DFT results

A Cl atom (bonded to Zr) of intact adsorbed ZrCl4 on bare anatase-phase TiO2 (101) substrate (coverage 0.86 per nm²) was studied in r2SCAN ΔSCF on r2SCAN+rVV10 geometries (remark: not checked against measurements), where its core-level Cl 2p3/2 binding-energy shift (relative to Cl bonded to Zr in gaseous ZrCl4) equals -2.58 eV, its initial-state part of the Cl 2p3/2 shift (relative to Cl bonded to Zr in gaseous ZrCl4) equals -1.27 eV and its final-state (screening) part of the Cl 2p3/2 shift (relative to Cl bonded to Zr in gaseous ZrCl4) equals -1.31 eV.
A Cl atom (bonded to 2 La of the surface; accepting an H bond from O) of reacted HCl (split into Cl (on La) and H (on O)) on hexagonal La2O3 with a bare (0001) surface (coverage 0.83 per nm²) was studied in HSE06 ΔSCF on r2SCAN+rVV10 geometries (remark: not checked against measurements; other products may be lower; a little less sure, as it converged slowly), where its core-level Cl 2p3/2 binding-energy shift (relative to Cl bonded to H in gaseous HCl) equals -4.87 eV.
Within PBEsol ΔSCF on r2SCAN+rVV10 geometries, a Cl atom (bonded to Ta; Cl-Ta 2.26 Å; one of 2 alike) of intact adsorbed TaCl5 on fluorinated monoclinic HfO2(-111) surface (18.3 F/nm²) (coverage 0.76 per nm²) (remark: not checked against measurements; the surface is metastable, as it has a lower form; partly dissociated, with a bond stretched by over 18%; a bond of the surface opens) is found to have a core-level Cl 2p3/2 binding-energy shift (relative to Cl bonded to Ta in gaseous TaCl5, a mean over 5 such atoms) of 0.43 eV.
A Cl atom (bonded to Ta of the surface) of reacted SiH2Cl2 (split into ClH2Si (on O) and Cl (on Ta)) on a-Ta2O5 with OH coverage of 4.7 nm⁻² (coverage 0.79 per nm²) was studied in r2SCAN ΔSCF on r2SCAN+rVV10 geometries (remark: not checked against measurements; one small patch, and a learned potential made the glass; the surface is metastable, as it has a lower form; other products may be lower), where its core-level Cl 2p3/2 binding-energy shift (relative to Cl bonded to Si in gaseous SiH2Cl2) equals -3.87 eV, its initial-state part of the Cl 2p3/2 shift (relative to Cl bonded to Si in gaseous SiH2Cl2) equals -2.17 eV and its final-state (screening) part of the Cl 2p3/2 shift (relative to Cl bonded to Si in gaseous SiH2Cl2) equals -1.70 eV.
A Cl atom (in Cl4Si2; bonded to Si; accepting an H bond from O; one of 3 alike) of the adsorbed product of the step O-H* + O-Si(SiCl3)Cl2* → (O)2Si(SiCl3)Cl* + HCl (earlier: Si2Cl6 binds at O-H and loses Cl as HCl; SiCl3 = trichlorosilyl) on hydroxylated α-Al2O3(0001) (15.3 bridging OH/nm²) (coverage 0.73 per nm²) was studied in r2SCAN ΔSCF on r2SCAN+rVV10 geometries (remark: not checked against measurements; the product may have lower forms), where its core-level Cl 2p3/2 binding-energy shift (relative to Cl bonded to Si in gaseous Si2Cl6) equals -2.07 eV, its initial-state part of the Cl 2p3/2 shift (relative to Cl bonded to Si in gaseous Si2Cl6) equals -1.22 eV and its final-state (screening) part of the Cl 2p3/2 shift (relative to Cl bonded to Si in gaseous Si2Cl6) equals -0.85 eV.
A Cl atom (in Cl3Si; bonded to Si; one of 3 alike) of reacted SiCl4 (split into Cl3Si (on P) and Cl (on In)) on bare InP (110) substrate (coverage 0.68 per nm²) was studied in PBEsol ΔSCF on r2SCAN+rVV10 geometries (remark: not checked against measurements; other products may be lower), where its core-level Cl 2p3/2 binding-energy shift (relative to Cl bonded to Si in gaseous SiCl4) equals -1.71 eV.
A Cl atom (bonded to Hf, and to 3 Ta of the surface; one of 2 alike) of intact adsorbed HfCl4 on bare Ta(110) (coverage 0.81 per nm²) was studied in PBEsol ΔSCF on r2SCAN+rVV10 geometries (remark: not checked against measurements; partly dissociated, with a bond stretched by over 18%), where its core-level Cl 2p3/2 binding-energy shift (relative to Cl bonded to Hf in gaseous HfCl4, after adding the adsorbate-free surface's work function) equals -1.31 eV.
A Cl atom (bonded to Si) of intact adsorbed SiH2Cl2 on bare monoclinic ZrO2(-111) (coverage 0.75 per nm²) was studied in PBEsol ΔSCF on r2SCAN+rVV10 geometries (remark: not checked against measurements; at best metastable, as a reacted form is lower), where its core-level Cl 2p3/2 binding-energy shift (relative to Cl bonded to Si in gaseous SiH2Cl2) equals -3.06 eV.
A Cl atom (bonded to Ta, and to 2 Rh of the surface; one of 2 alike) of intact adsorbed TaCl5 on bare Rh(111) (coverage 1.01 per nm²) was studied in RPBE ΔSCF on r2SCAN+rVV10 geometries (remark: not checked against measurements), where its core-level Cl 2p3/2 binding-energy shift (relative to Cl bonded to Ta in gaseous TaCl5, a mean over 5 such atoms, after adding the adsorbate-free surface's work function) equals -2.13 eV.
Within r2SCAN ΔSCF on r2SCAN+rVV10 geometries, a Cl atom (bonded to 2 Ga of the surface) of reacted HfCl4 (split into Cl3Hf (on Ga and O) and Cl (on Ga)) on clean (010) surface of β-Ga2O3 (coverage 0.73 per nm²) (remark: not checked against measurements; the surface is metastable, as it has a lower form; other products may be lower) is found to have a core-level Cl 2p3/2 binding-energy shift (relative to Cl bonded to Hf in gaseous HfCl4) of -0.48 eV, an initial-state part of the Cl 2p3/2 shift (relative to Cl bonded to Hf in gaseous HfCl4) of 0.88 eV and a final-state (screening) part of the Cl 2p3/2 shift (relative to Cl bonded to Hf in gaseous HfCl4) of -1.36 eV.